Calculated properties

Calculations on the etch step (*Si)SiF3 + Cl(g) → *Si• + SiClF3(g) (Cl• breaking the last Si-Si back bond; once the site has reacted with 2 F2) on Si(100)(2×1)-F, one F atop each dimer atom (lateral cell area of 1.18 nm²) with transition-state theory on HSE06-D3(BJ)//r2SCAN+rVV10 (remark: this method missed its lab check on barriers; a barrierless path may exist; its electronic state is in doubt; semilocal DFT tends to lower or remove radicals' barriers; without the halogen atom's spin-orbit coupling) yield a log10 of the rate in s⁻¹ at which a free site reacts over the barrier with the gas at 1 Torr, 25 °C of -0.3, a log10 of the rate in s⁻¹ at which a free site reacts over the barrier with the gas at 1 Torr, 250 °C of 1.6 and a log10 of the rate in s⁻¹ at which a free site reacts over the barrier with the gas at 1 Torr, 600 °C of 2.8. With transition-state theory on HSE06-D3(BJ)//r2SCAN+rVV10, we obtain for the etch step (*Ge)3Ge(OH) + H2O(g) → (*Ge)2Ge(OH)2 + *GeH (H2O breaking the Ge-Ge back bond) on Ge(111):H (1 H per top Ge) (periodic slab with a lateral area of 1.25 nm²) (remark: r2SCAN+rVV10 missed its lab check on barriers) a log base 10 of the number of barrier crossings per second per open site from the gas at 25 °C and 1 Torr of -28.1, a log base 10 of the number of barrier crossings per second per open site from the gas at 250 °C and 1 Torr of -15.2, a log base 10 of the number of barrier crossings per second per open site from the gas at 600 °C and 1 Torr of -8.1, a decadic logarithm of the barrier-crossing rate constant in s⁻¹ from the adsorbed state at 25 °C of -23.5, a decadic logarithm of the barrier-crossing rate constant in s⁻¹ from the adsorbed state at 250 °C of -8.3 and a decadic logarithm of the barrier-crossing rate constant in s⁻¹ from the adsorbed state at 600 °C of -0.2. Calculations on the reaction O-SiMe2(OMe)* + H2O → O-SiMe2(OH)* + MeOH (co-reactant's ligand exchange; following O-H* + SiMe2(OMe)2 → O-SiMe2(OMe)* + MeOH; the grafted Si is bonded to one O of the surface) on α-cristobalite SiO2(101) with 4.9 single silanols per nm² (1.63 nm² cell) with transition-state theory on HSE06-D3(BJ)//r2SCAN+rVV10 with a CCSD(T) cluster correction (remark: r2SCAN+rVV10 missed its lab check on barriers; a higher saddle may lie on the way) yield a decadic logarithm of the rate of passage over the barrier (s⁻¹ per empty site) starting from gas at 1 Torr and 100 °C of -9.0, a decadic logarithm of the rate of passage over the barrier (s⁻¹ per empty site) starting from gas at 1 Torr and 200 °C of -6.9, a decadic logarithm of the rate of passage over the barrier (s⁻¹ per empty site) starting from gas at 1 Torr and 300 °C of -5.5, a decadic logarithm of the rate of passage over the barrier (s⁻¹ per empty site) starting from gas at 1 Torr and 400 °C of -4.6, a decadic logarithm of the unimolecular rate constant (s⁻¹) for reaction of the adsorbed complex at 100 °C of -7.6 and a decadic logarithm of the unimolecular rate constant (s⁻¹) for reaction of the adsorbed complex at 200 °C of -3.6. With transition-state theory on r2SCAN+rVV10, we obtain for the etch step Cl2(g) → Cl (on the site's neighbour Ge) + Cl (on the site's own Si), with the surface's Si-Ge parted (the first reaction of Cl2 near the Si-Si back bond of (*Ge)(*GeH)(*Si)SiH) on (2×1) Si0.5Ge0.5(100) with one hydrogen atom chemisorbed on each atom of the surface dimers (at a site with one Si that starts bonded to H at 1.49, Si at 2.36, Ge at 2.40 and Ge at 2.45 Å, 1.22 nm² cell) (remark: this method missed its lab check on barriers; another bond may react more easily; one random arrangement of the alloy) a log base 10 of the number of barrier crossings per second per open site from the gas at 25 °C and 1 Torr of 1.4, a log base 10 of the number of barrier crossings per second per open site from the gas at 250 °C and 1 Torr of 2.1, a log base 10 of the number of barrier crossings per second per open site from the gas at 600 °C and 1 Torr of 2.6, a decadic logarithm of the barrier-crossing rate constant in s⁻¹ from the adsorbed state at 25 °C of 6.9, a decadic logarithm of the barrier-crossing rate constant in s⁻¹ from the adsorbed state at 250 °C of 9.3 and a decadic logarithm of the barrier-crossing rate constant in s⁻¹ from the adsorbed state at 600 °C of 10.6. With transition-state theory on RPBE//r2SCAN+rVV10, we obtain for the ligand transfer F* + AlCl2(CH3) → Cl* + AlFCl(CH3), which hands Cl to a top Si atom (originally bonded to 3 N and 1 F) on (0001) face of beta-Si3N4 bearing 6.0 fluorine atoms and 6.0 NH per square nanometer (lateral cell area of 1.50 nm²) (remark: r2SCAN+rVV10 missed its lab check on barriers; a higher saddle may lie on the way; a lower path may exist) a log10 of the rate in s⁻¹ at which a free site reacts over the barrier with the gas at 1 Torr, 150 °C of -19.8, a log10 of the rate in s⁻¹ at which a free site reacts over the barrier with the gas at 1 Torr, 250 °C of -16.0 and a log10 of the rate in s⁻¹ at which a free site reacts over the barrier with the gas at 1 Torr, 350 °C of -13.4. Calculations on the etch step CCl4(g) → CCl3 (near the surface, with no covalent bond to it) + Cl (on 2 Zr), where the CCl3 is held as a cation (CCl4 breaking its C-Cl bond) on pristine monoclinic ZrO2(001) (lateral cell area of 1.07 nm²) with transition-state theory on rev-vdW-DF2//r2SCAN+rVV10 (remark: not checked against measurements; the saddle may be that of another motion; the surface is metastable, as it has a lower form) yield a log10 of the rate in s⁻¹ at which a free site reacts over the barrier with the gas at 1 Torr, 25 °C of -1.9, a log10 of the rate in s⁻¹ at which a free site reacts over the barrier with the gas at 1 Torr, 250 °C of -0.4, a log10 of the rate in s⁻¹ at which a free site reacts over the barrier with the gas at 1 Torr, 600 °C of 0.6, a common logarithm of the elementary-step rate constant in s⁻¹ at 25 °C, referenced to the adsorbed state of 1.8, a common logarithm of the elementary-step rate constant in s⁻¹ at 250 °C, referenced to the adsorbed state of 6.4 and a common logarithm of the elementary-step rate constant in s⁻¹ at 600 °C, referenced to the adsorbed state of 8.8. With transition-state theory on rev-vdW-DF2//r2SCAN+rVV10, we obtain for the reaction O-H* + GaMe2Cl → O-GaMeCl* + CH4 (first ligand exchange) on hydroxyl-terminated β-Ga2O3(010), 5.8 terminal OH and 5.8 bridging OH per nm² (1.37 nm² slab cell) (remark: r2SCAN+rVV10 missed its lab check on barriers; a lower path may exist) a decadic logarithm of the rate per available site in 1/s, from the gas phase over the barrier, at 1 Torr and 200 °C of 0.2, a decadic logarithm of the rate per available site in 1/s, from the gas phase over the barrier, at 1 Torr and 300 °C of 0.0, a decadic logarithm of the rate per available site in 1/s, from the gas phase over the barrier, at 1 Torr and 400 °C of -0.1, a log k (base 10, s⁻¹) referenced to the adsorbed state, T = 100 °C of -3.0, a log k (base 10, s⁻¹) referenced to the adsorbed state, T = 200 °C of 0.3 and a log k (base 10, s⁻¹) referenced to the adsorbed state, T = 300 °C of 2.4.